First-principles data

Compound	Space group	System	Method	Remark	Result
Zn6S2Se3Te	Cm, #8	neutral Zn vacancy (site 6 of 6), 36 atoms/cell	HSE06	doubtful: the k-mesh, or the interpolation on it, may be too coarse	calculated largest energy gap near the Fermi level 2.294 eV
chalcopyrite BeCN2	I-42d, #122	-	WC	-	calculated energy gap 3.92 eV